Crystal & Symmetry & Functional & Result \\
\hline
orthorhombic BeHgZnTe$_3$ & No. 44 & LAK & calculated smallest direct gap 1.327 eV \\
tetragonal ordered Zr$_2$Si$_{0.5}$Sn$_{0.5}$ & No. 97 & mBEEF & electronic density of states near the Fermi level (within about 0.2 eV) 0.462 states/eV per atom \\
tetragonal Ag$_2$AlBS$_4$ & No. 82 & LAK & CBM effective mass 0.33 m_e \\
Na4BaSb2 & R-3m & PET-MAD-S 1.6 (machine-learned potential) & elastic stiffness c44 15.39 GPa; VRH Poisson's ratio 0.195; v$_L$ (polycrystal) 3.652 km/s; isotropic aggregate V$_S$ 2.247 km/s; elastic-constant Debye temperature T$_D$ 233.5 K \\